Calculated properties

compound	symmetry	system	method	remark	result
Lu3ZrS4	Pm-3m, #221	-	DFT-PBE	doubtful	N(E) within ~0.2 eV of EF 0.586 states/eV per atom
TiVSnS6	-	two-dimensional crystal	r²SCAN+rVV10	-	N(E) within ~0.2 eV of EF 0.469 states/eV per atom
hexagonal MnNiGe	P63/mmc	-1% biaxial strain in the (0001) plane	DFT-PBE	-	N(E) within ~0.2 eV of EF 0.689 states/eV per atom; near-EF spin polarization -14.49 %; maximum site-projected spin moment 2.806 μB; strain energy 2.706 meV/atom; avg. in-plane stress (+ = tension) -3.291 GPa
TiPd	Pm-3m, #221	with the lattice vectors of HfPd	DFT-PBE	-	N(E) within ~0.2 eV of EF 1.704 states/eV per atom; Fermi velocity averaged over the Fermi surface 3.061 10⁵ m/s; near-EF spin polarization 28.65 %; maximum site-projected spin moment 0.449 μB